DFT results

crystal	space group	case	method	result
SrKSb	P63/mmc	-	HSE06	theoretical smallest direct gap 1.040 eV; hole mass (harmonic mean over directions) 0.176 m_e
AuAgK2Rb2P2	Pm	-1.5% (010) biaxial strain	M06	theoretical smallest direct gap 2.419 eV
lanthanum zirconate	C2/m	-1.5% (001) biaxial strain	HSE06	theoretical smallest direct gap 5.865 eV; energy relative to the unstrained cell 4.627 meV/atom; mean in-plane stress, positive in tension -2.472 GPa
wurtzstannite CZTS	-	+1.2% (010) biaxial strain	HSE06	theoretical smallest direct gap 1.360 eV; energy relative to the unstrained cell 2.106 meV/atom; mean in-plane stress, positive in tension 1.505 GPa